Computed values

compound, space group, case, theory, remark, result
amorphous In-Ga mixed oxide with a molar In-to-Ga ratio of 1:1, -, "Ga atom (bonded to 4 O; 3.97 Å from the defect) at an O vacancy with one H 2.6 Å away (charge -1; as H on metal; the missing O was bonded to 2 In and 1 Ga; the metals nearest to the vacant site are Ga at 1.6 Å, In at 1.9 Å, In at 2.0 Å, Ga at 3.6 Å and In at 3.7 Å)", HSE06 on r2SCAN geometries, "such values missed their lab check; a learned potential made the glass; metals trap two of the electrons, and in HSE06 such forms are almost never as stable as charge +1", ⁷¹Ga C_Q -21.5 MHz
Ir substituting for one Al atom at a depth of 2.9 Å in Al-terminated NiAl(100), -, -, BEEF-vdW on rescaled rev-vdW-DF2 geometries, the same calculation in rev-vdW-DF2 missed its lab check on pure metals; the clean slab may be magnetic, "ΔE_sub (Ir from Ir(s), Al to Al(s)) 0.74 eV"
GaN, -, "Mg_Ga–Mg_Ga pair, charge -1, spin 1/2, about Cs symmetry, nucleus: Ga with 4 N at 1.93 to 1.95 Å, 1.93 Å from the atom with the most spin, mean of 2 alike", HSE06, the isotropic part lacks core polarization, ⁶⁹Ga principal hyperfine coupling constant (smallest in magnitude) -94.1 MHz; middle principal value of A(⁶⁹Ga) by magnitude -94.3 MHz; largest-magnitude principal value of the ⁶⁹Ga hyperfine tensor -99.4 MHz
ordered Hf0.5Zr0.5O2, Pc, "Y_Zr–Sc_Hf pair, polar orthorhombic phase, Hf and Zr in alternate (001) planes, charge -1, spin 1/2, about C1 symmetry, nucleus: O with 1 Hf at 2.04 Å, 1 Sc at 2.16 Å and 1 Zr at 2.16 Å, 2.73 Å from the atom with the most spin", HSE06, this charge is never the stable one, ¹⁷O A_iso -7.66 MHz; uniaxial hyperfine constant b of the oxygen-17 nucleus (A∥ = a + 2b) -7.39 MHz; spin density integrated over the atom's Voronoi cell 0.041 electrons; Ns↑ − Ns↓ in the atom's PAW sphere 0.001 electrons; p-orbital spin population in the atom's PAW sphere 0.038 electrons
amorphous Al2O3 on amorphous InGa3Zn2O8, -, "O vacancy with added S (charge +2; 1.4 Å into the amorphous InGa3Zn2O8 from the interface; nearest its centre are S at 0.0 Å, O at 1.7 Å and Al at 2.3 Å) in a stack", PBEsol on HSE06 geometries, atoms' shifts narrowly missed their lab check; one small model of the interface; includes a wider rearrangement of the stack; an unsure alignment; atoms move off their sites, defect-induced initial-state Al 2p CLS of a single atom at 3.0 Å from the centre of the defect 0.42 eV; defect-induced initial-state O 1s CLS of a single atom at 3.0 Å from the centre of the defect 0.09 eV; defect-induced initial-state O 1s CLS of a single atom at 3.1 Å from the centre of the defect -0.04 eV; defect-induced initial-state O 1s CLS of a single atom at 3.2 Å from the centre of the defect 0.25 eV; defect-induced initial-state Al 2p CLS of a single atom at 3.2 Å from the centre of the defect 1.13 eV; defect-induced initial-state O 1s CLS of a single atom at 3.3 Å from the centre of the defect 0.34 eV
α-cristobalite SiO2(101) surface with 4.9 single silanol groups per nm², -, "band of the Hf-N stretch of N bonded to two C and Hf (mixed with the skeletal bend at N bonded to two C and Hf; the lower in wavenumber of 2 such; one mode per cell) at the reacting site after the step Al-O-H* + Hf(NMe2)4 → Al-O-Hf(NMe2)3* + HNMe2 (earlier: AlMe3 monomer binds at O-H and loses Me as CH4, then H2O replaces the grafted group's Me with OH, releasing CH4 (twice)), 1.6 nm² supercell", r2SCAN+rVV10, the product may have lower forms, "average interatomic distance in the bonds that stretch 2.118 Å; k∥ (Cartesian, interatomic, along the bond) 12.2 eV/Å²; contrib. of named motion to band 39 %"
amorphous In-Ga-Zn oxide (In:Ga:Zn = 1:1:2), -, "Zn atom (bonded to 4 O at 1.96 to 2.03 Å), defect-free, quenched sample 7", HSE06 on r2SCAN geometries, such values missed their lab check; a learned potential made the glass, ⁶⁷Zn quadrupole coupling C_Q (eQV_zz/h) 15.0 MHz
luzonite-type Ga0.75Al0.25As, -, "Li_Al center, ordered alloy", r²SCAN, this charge state isn't settled, "nearest-neighbour distance dNN of Li (neighbour: As), charge -1 2.42 Å; off-centre displacement of the Li atom at charge -1 0.05 Å"
[WO(C2H3O2)(OH)2(H2O)2] in water, -, "distorted octahedral, doublet, ligand bound by 1 carboxyl O; ligand, in any protonation state: acetate", ωB97M-V/SMD//B3LYP-D4 with no outer waters, -, spin population at the W center 0.97
amorphous HfO2 with 6.7 OH per nm², -, "reaction O-AlMe2* + H2O → O-AlMe(OH)* + CH4 (co-reactant's ligand exchange; following O-H* + AlMe3 → O-AlMe2* + CH4; the grafted Al is bonded to one O and one OH of the surface), 1.19 nm² cell", HSE06-D3(BJ)//r2SCAN+rVV10, r2SCAN+rVV10 missed its lab check on barriers; a higher saddle may lie on the way; one patch of a glass that a learned potential made; the barrier may be largely the molecule's release from another site, "energy barrier from a local minimum to a saddle point, largest along the path 0.92 eV; ETS relative to separated reactants 0.22 eV; overall activation energy, largest rise from any state to a later one, with desorption included 0.92 eV"
"amorphous multicomponent oxide with In, Ga and Zn cations in a mole ratio of 2:1:2", -, H on metal at an O vacancy holding one H (charge -1; with two electrons trapped on metals), LAK on r2SCAN geometries, "such values missed their lab check, which had only other elements; a learned potential made the glass; most sites may ionize in a larger cell; some sites aren't minima in HSE06; some sites include a lasting rearrangement of the glass; most sites are probably less stable than at charge +1", "magnitude of the ²H NQCC C_Q, 25-site average 0.064 MHz; min. absolute ²H QCC (C_Q, 25 sites) 0.031 MHz; largest absolute ²H quadrupole coupling constant C_Q among 25 sites 0.105 MHz; standard deviation (1σ) of the magnitude of the ²H quadrupolar coupling constant C_Q over 25 sites 0.019 MHz; magnitude of the ²H quadrupole coupling constant C_Q (e²qQ/h), mean of 4 sites bonded to 1 Ga and 1 Zn 0.079 MHz; size of the quadrupole coupling C_Q of ²H, mean over the 5 sites where it's bonded to 2 In 0.060 MHz"
NiCp(NO) adsorbed on Ni/Si-terminated NiSi(111) precovered with 7.8 Ni per nm², -, 1.16 nm² surface supercell, RPBE//rev-vdW-DF2, the same calculation in rev-vdW-DF2 missed its lab check on clean surfaces, energy of adsorption (negative = exothermic) -1.50 eV